DFT results

r2SCAN ΔSCF on r2SCAN+rVV10 geometries gives a surface Mo atom (bonded to 10 Mo, and to C and O of the adsorbate; 0.1 Å above the adsorbate-free surface's top heavy atom) beside reacted CO2 (split into O (on Mo) and CO (on Mo)) on bare Mo(110) slab (coverage 0.89 per nm²) (remark: other products may be lower) a core-level Mo 3d5/2 binding energy (from the Fermi level, calibrated to one measured line) of 227.78 eV, a core-level Mo 3d5/2 binding-energy shift (relative to the substrate's own line) of -0.12 eV, an initial-state part of the Mo 3d5/2 shift (relative to the substrate's own line) of 0.04 eV and a final-state (screening) part of the Mo 3d5/2 shift (relative to the substrate's own line) of -0.16 eV.